Computed values

O2 adsorbed on Ru(0001) precovered with 2.9 tmm per nm², 1.02 nm² cell, tmm: trimethylenemethane by r2SCAN+rVV10//rev-vdW-DF2 (remark: the same calculation in rev-vdW-DF2 missed its lab check on clean surfaces; an adsorbed state may be short-lived) => adsorption energy E$_{ads}$ (negative = bound) -2.25 eV
ethylenediamine adsorbed on hydroxylated α-Al2O3(0001), with 15.3 bridging OH per nm², 0.73 intact molecules per nm² by ωB97M-V//r2SCAN+rVV10 (remark: not checked against measurements) => adsorption energy (negative if bound) -0.87 eV
COS adsorbed on Si(100)-(2×1), with one H on each dimer atom, coverage 0.85 per nm², intact by ωB97M-V//r2SCAN+rVV10 (remark: not checked against measurements; at best metastable, as a reacted form is lower in r2SCAN+rVV10) => adsorption energy (negative if bound) -0.24 eV
iPrOH adsorbed on α-cristobalite SiO2(101) with 4.9 single silanols per nm², 0.61 intact molecules per nm² by HSE06-D3//r2SCAN+rVV10 (remark: the same calculation in r2SCAN+rVV10 missed its lab check) => adsorption energy (negative if bound) -0.92 eV
MeOH adsorbed on amorphous HfO2 with 6.7 OH per nm², 0.84 intact molecules per nm² by RPA@PBEsol//r2SCAN+rVV10 (remark: not checked against measurements; one small patch, and a learned potential made the glass) => adsorption energy (negative if bound) -0.93 eV
atomic H adsorbed on β-Si$_3$N$_4$(0001) carrying OH (6.0 per nm²) and NH (6.0 per nm²), 0.67 adsorbates per nm² by r2SCAN+rVV10 (remark: not checked against measurements; the surface is metastable, as it has a lower form) => adsorption energy (negative if bound) -0.12 eV, adsorption energy E$_{ads}$, with ½ E(H$_2$) as the adsorbate reference 2.22 eV
SiH2(NMe2)2 adsorbed on bare Mo(110), 0.89 intact molecules per nm² by vdW-DF2 (remark: the same calculation in r2SCAN+rVV10 missed its lab check) => adsorption energy (negative if bound) -1.89 eV
CH$_3$NC(CH$_3$)NCH$_2$ surface species on ScSi(010) with Sc and Si in the topmost layer (axis lengths c < a < b) by rev-vdW-DF2 (remark: this method missed its lab check; the program warned about an electronic state) => adsorption energy E$_{ads}$ (negative = bound) -3.31 eV, E$_f$ [CH$_4$(g)/NH$_3$(g)/H$_2$(g) reference] 2.83 eV